Sn at the [001] Σ13 (510) symmetric tilt grain boundary in bcc Mo, one solute atom per 0.76 nm²
functional: DFT-r2SCAN
remark: not checked against measurements
free surface segregation energy E_seg (bulk Mo substitutional reference, most stable site on either fracture surface, exothermic negative): -2.95 eV